{"formula": "Pd2Co(001) surface", "sg": "No. 71", "case": "film thickness 12.1 Å", "xc": "BLYP", "density of electronic states g(E) within roughly 0.2 eV on either side of the Fermi level [states/eV per atom]": 1.112, "spin polarization ratio near the Fermi energy [%]": -78.83, "largest single-site spin moment (m_max) [μ_B]": 2.012}
{"formula": "CrZrGe", "sg": "No. 189", "xc": "MS-PBEl", "net spin moment [μB per atom]": 0.6}
{"formula": "BiSnSc4N2", "sg": "No. 187", "xc": "MS-B86bl", "density of electronic states g(E) within roughly 0.4 eV on either side of the Fermi level [states/eV per atom]": 0.439}
{"formula": "GaFe2Si", "sg": "No. 123", "case": "neutral missing iron atom, periodic cell with 32 atoms", "xc": "GGA-PBEsol", "remark": "doubtful", "total magnetization of the cell [μ_B]": 2.777}
{"formula": "YAlCO", "sg": "R-3m", "case": "(11-20) surface, 8.6 Å film", "xc": "N12", "remark": "doubtful: it includes the strain energy of another functional's geometry", "specific surface energy [J/m²]": 1.8}
{"formula": "CdSbO2Cl(010) surface", "sg": "No. 11", "case": "film thickness 8.0 Å", "xc": "GGA-PBEsol", "specific surface energy [J/m²]": 0.5}
{"formula": "Ag2Pd3Sb", "sg": "No. 10", "xc": "PET-OMAD-S (machine-learned potential)", "cell volume per atom [A^3/atom]": 16}
{"formula": "PbFe2HfO6", "sg": "Amm2", "xc": "vdW-DF-cx", "remark": "not the ground state; doubtful: it includes the strain energy of another functional's geometry", "formation enthalpy [eV/atom]": -1.8}
{"formula": "zircon-type scandium arsenate", "sg": "No. 141", "xc": "HSE", "elastic modulus C44 [GPa]": 85.48, "ν_H": 0.295, "aggregate compressional wave velocity V_P [km s⁻¹]": 7.725, "aggregate shear-wave velocity V_S [km s⁻¹]": 4.162, "Debye temperature from elastic constants [K]": 610.9}
{"formula": "Zn2Hg3Te5", "sg": "No. 8", "case": "neutral missing mercury atom (site 1 of 3), periodic cell with 30 atoms", "xc": "HSE", "computed largest eigenvalue gap in the neighborhood of the Fermi level [eV]": 0.616, "computed HOMO-LUMO gap [eV]": 0.000}
{"formula": "Zn2HgMg3S6", "sg": "No. 8", "case": "magnesium-site gold (site 2 of 3), sublattice concentration 1/9", "xc": "r²SCAN", "total magnetization of the cell [μ_B]": 1, "largest single-site spin moment (m_max) [μ_B]": 0.279}
{"formula": "W5Ta4(101) surface", "sg": "No. 139", "case": "film thickness 12.1 Å", "xc": "HSE", "electron work function [eV]": 3.9}